Simulation summary

In experiments on InSb (F-43m), the formation enthalpy is -7.44 kcal/mol, or -0.161 eV/atom (298 K). Within PBE, InSb (P-6m2, hexagonal) is found to have a formation energy of 0.1 eV/atom.
Mg3HgO4 (Cm, monoclinic) was studied in MACE-MPA-0 (machine-learned potential), where its formation energy equals -2.1 eV/atom.
HfWV2O8 (Pmmm, orthorhombic) was studied in PBE, where its formation energy equals -2.4 eV/atom.
CaPbAl4Te8 (P422, tetragonal) was studied in PET-MAD-S 1.6 (machine-learned potential), where its formation energy equals -0.7 eV/atom.
Within MACE-MPA-0 (machine-learned potential), Au2PtSnO4 (P-3m1, trigonal) is found to have a formation energy of -0.6 eV/atom.
Ni3GeSi2 (Pm, monoclinic) was studied in TPSS (remark: doubtful: it includes the strain energy of another functional's geometry), where its formation energy equals -0.4 eV/atom.
AuSbSSe (R3m, rhombohedral) was studied in PBE+D3, where its formation energy equals 0.0 eV/atom.
Within SevenNet-l3i5 (machine-learned potential), Ni3Os (I4/mmm) is found to have a formation energy of 0.1 eV/atom.
Within r2SCAN, LiMgGa2Ge2 (P3m1) (remark: doubtful: it includes the strain energy of another functional's geometry) is found to have a formation energy of -0.1 eV/atom.
Cd3Mn2O5 (P-1, triclinic) was studied in PBE+U, where its formation energy equals -1.6 eV/atom.
InAlSb2 (P3m1) was studied in LDA (remark: doubtful: it includes the strain energy of another functional's geometry), where its formation energy equals -0.1 eV/atom.
Sc2AlN3 (C2/c) was studied in PBE, where its formation energy equals -1.6 eV/atom.
Ti3O4Te2 (P-3m1) was studied in LDA (remark: doubtful: it includes the strain energy of another functional's geometry), where its formation energy equals -2.2 eV/atom.
CsNaPb2I6 (P4/mmm) was studied in LDA (remark: doubtful: it includes the strain energy of another functional's geometry), where its formation energy equals -1.1 eV/atom.
Cs2Ga2Br3Cl3 (Fmm2) was studied in LDA, where its formation energy equals -1.6 eV/atom.
MgOsO3 (R-3, rhombohedral) was studied in PBEsol (remark: doubtful), where its formation energy equals -1.6 eV/atom.
Within PBEsol, CoAgCu4 (Pm, monoclinic) is found to have a formation energy of 0.2 eV/atom.
Sc2AlBi3 (P-6m2) was studied in PBE, where its formation energy equals -0.3 eV/atom.
Within PBEsol, ZrPd3Si2Ge2 (Pm) (remark: doubtful: it includes the strain energy of another functional's geometry) is found to have a formation energy of -0.5 eV/atom.
Ba5EuGe6Si2 (Cmmm, orthorhombic) was studied in PBE+U, where its formation energy equals -0.5 eV/atom.
Within PBE, Mg4SSe2Te (P3m1, trigonal) (remark: doubtful: it includes the strain energy of another functional's geometry) is found to have a formation energy of -1.2 eV/atom.
Within PET-OMat-S (machine-learned potential), NbReS2Se2 (P3m1) (remark: doubtful: it includes the strain energy of another functional's geometry) is found to have a formation energy of -0.5 eV/atom.
LiCuCl2 (P4/mmm) was studied in PET-OMat-S (machine-learned potential), where its formation energy equals -0.9 eV/atom.
Within MACE-MPA-0 (machine-learned potential), CoAl2 (P-3m1, trigonal) is found to have a formation energy of -0.2 eV/atom.
InGa3As3Sb (Pmm2, orthorhombic) was studied in PET-OMat-S (machine-learned potential), where its formation energy equals -0.2 eV/atom.
ZnAuAlO4 (R3m) was studied in PBEsol+D3(BJ) (remark: doubtful: it includes the strain energy of another functional's geometry), where its formation energy equals -1.4 eV/atom.
Within MACE-MPA-0 (machine-learned potential), Re2PtGa (Pmmm) is found to have a formation energy of 0.2 eV/atom.
Within PET-MAD-S 1.6 (machine-learned potential), WTa3SeTe7 (Pm, monoclinic) (remark: doubtful: it includes the strain energy of another functional's geometry) is found to have a formation energy of -0.4 eV/atom.
Within PBE, Pt4B3 (C2/c, monoclinic) (remark: doubtful: it includes the strain energy of another functional's geometry) is found to have a formation energy of 0.0 eV/atom.
Pb3Se2Te (C2/c, monoclinic) was studied in LDA (remark: doubtful: it includes the strain energy of another functional's geometry), where its formation energy equals -0.4 eV/atom.
Within PET-OMAD-S (machine-learned potential), TaWC (P3m1, trigonal) is found to have a formation energy of -0.4 eV/atom.
Within PBEsol, TiVO4 (Pmc21, orthorhombic) (remark: doubtful: it includes the strain energy of another functional's geometry) is found to have a formation energy of -2.7 eV/atom.